First-principles data

We ran PBEsol on V5RuSi2 in P-4m2, #115 and found that its B_0 is 231 GPa.

When Ti2PdFeZn2In2 in P-4m2, #115 is calculated with PET-OMat-S (machine-learned potential) (remark: without LO-TO splitting), the ω_max(Γ) is 246 cm-1.

When BeO2 in Pa-3, #205 is calculated with r2SCAN+D3(BJ)-ATM, the volume is 6.5 Å^3/atom.

We ran PBEsol on Co3CuAl2 in P4mm, #99 (-1.5% biaxial strain in the (001) plane) and found that its volume is 11.3 Å^3/atom.

When AgIn2AsS2 in I-4m2 is calculated with SOGGA11 (remark: doubtful), the low-frequency dielectric constant is 12.0.

We ran MACE-MPA-0 (machine-learned potential) on Ag2CdSe4 in I4_1/a, #88 (at 8 GPa) (remark: without LO-TO splitting) and found that its ω_max(Γ) is 209 cm-1.

We ran MACE-MPA-0 (machine-learned potential) on MgZn3S2Se2 in R-3m (remark: without LO-TO splitting) and found that its ω_max(Γ) is 301 cm-1.

When Ni2PdSi2 in P4/mbm is calculated with SevenNet-0 (machine-learned potential), the volume is 12.3 Å^3/atom.

When V3Mo2 in R-3m, #166 (at 3 GPa) is calculated with PET-OMat-S (machine-learned potential), the lowest optical phonon frequency at Γ (imaginary shown as negative) is 199.6 cm-1.

We ran r2SCAN on Ba3Pt2AuAs3 in R32, #155 and found that its DOS within ~0.4 eV of E_F is 0.394 states/eV per atom and its maximum zone-centre phonon frequency ω_max of the modelled cell is 205.1 cm-1.

When NaH2N in P-421m is calculated with LDA, the formation energy from the elements is -0.67 eV atom⁻¹. Experiment gives NaH2N (Fddd) a formation enthalpy of -123.8 kJ/mol (298.15 K).

When CdAg2ZrS4 in I-4, #82 is calculated with PET-OMat-S (machine-learned potential), the elastic constant C44 is 13.18 GPa, the Poisson's ratio ν_H in the Hill approximation is 0.409, the v_L (polycrystal) is 3.797 km s⁻¹, the transverse sound velocity v_t of the polycrystalline aggregate is 1.490 km s⁻¹ and the θ_D^el is 171.7 K.